crystal & space group & method & result \\
\hline
tetragonal Y$_{10}$ZnIn & I4/mmm & TM & DOS within ~0.4 eV of E$_{F}$ 1.431 states/eV per atom \\
orthorhombic SrCaRu$_{2}$P$_{2}$ & Imma & DFT-PBEsol & DOS within ~0.4 eV of E$_{F}$ 0.557 states/eV per atom; Voigt–Reuss–Hill shear modulus 36.06 GPa; E$_{Hill}$ 84.04 GPa; frequency of the highest optical mode at Γ in the computed cell 385.5 cm-1; Poisson's ratio (Hill) 0.165; polycrystalline longitudinal sound velocity 4.262 km/s \\
monoclinic W$_{2}$GaC & Cm & SG4 & DOS within ~0.4 eV of E$_{F}$ 0.576 states/eV per atom \\
GeSi11C2 & R3m & OFR2 & DOS within ~0.4 eV of E$_{F}$ 0.093 states/eV per atom \\